Computed values

conversion of surface-bound O2 to 2 O adatoms on the Ir(211) facet with an EtCp surface density of 1.6 per nm², 1.82 nm² cell; rev-vdW-DF2 (remark: this method missed its lab check on clean surfaces' barriers; no saddle was found on the path); maximum energy along the proposed path relative to the separately adsorbed products 2.70 eV; E_max(proposed path) − E(gas-phase reactant) -2.67 eV